Simulation summary

Formula; Symmetry; System; Functional; Result
InTa4Se4S4(001); F-43m, no. 216; t_film = 5.2 Å; DFT (r2SCAN); "nearest-neighbor distance averaged over all atoms 2.458 Å; film thickness t from the outermost nuclear positions 3.048 Å; minimum atomic pair distance r_min 2.357 Å"
PtZrHfSe6; Cm, no. 8; nanosheet, layer number N = 1; r2SCAN+rVV10; "nearest-neighbor distance averaged over all atoms 2.576 Å; thickness d from the bottommost to the topmost atom 3.257 Å; lattice parameter a 3.750 Å; cell parameter along the b axis 18.75 Å"
Mg3Y4Bi; R-3m; (11-20) surface, 8.0 Å film; DFT (r2SCAN); "nearest-neighbor distance averaged over all atoms 3.201 Å; film thickness t from the outermost nuclear positions 5.896 Å; minimum atomic pair distance r_min 3.161 Å"
ScHfAg; Pnma; (001) surface, 12.0 Å film; DFT (r2SCAN); "nearest-neighbor distance averaged over all atoms 2.945 Å; film thickness t from the outermost nuclear positions 10.01 Å; minimum atomic pair distance r_min 2.915 Å"